Calculated properties

HSE06-D3(BJ)//r²SCAN+rVV10 run on (101) surface of α-cristobalite SiO₂ with a single-silanol density of 4.9 nm⁻², etch step (*CH2)2(*O)SiF + HF(g) + HF(g) → (*CH2)2SiF2 + *OH + HF(g) (HF breaking the Si-O back bond, with a second HF as the proton's relay; CH2 in place of two of the site's O neighbours), supercell cross-section 1.63 nm² finished: calculated gap of the thin slab with its surface states (before the step) = 7.10 eV, highest occupied level of the slab (before the step, relative to vacuum) = -8.38 eV, lowest unoccupied level of the slab (before the step, relative to vacuum) = -1.28 eV, calculated gap of the thin slab with its surface states (after the step, with any gaseous product gone) = 7.42 eV, highest occupied level of the slab (after the step, with any gaseous product gone, relative to vacuum) = -8.76 eV, lowest unoccupied level of the slab (after the step, with any gaseous product gone, relative to vacuum) = -1.34 eV